Calculated properties

hydroxylated α-cristobalite SiO2(101) with 4.9 single silanols per nm², reaction O-MoCl2(OH)2* + H2O → O-MoCl(OH)3* + HCl (co-reactant's ligand exchange; following O-H* + MoCl5 → O-MoCl4* + HCl and then O-MoCl4* + H2O → O-MoCl3(OH)* + HCl and then O-MoCl3(OH)* + H2O → O-MoCl2(OH)2* + HCl; the grafted Mo is bonded to one O of the surface), 1.63 nm² cell; HSE06-D3(BJ)//r2SCAN+rVV10 (remark: not checked against measurements); binding energy before reaction (negative if bound) -0.70 eV; E(separated products, best site found) − E(separated reactants) 0.20 eV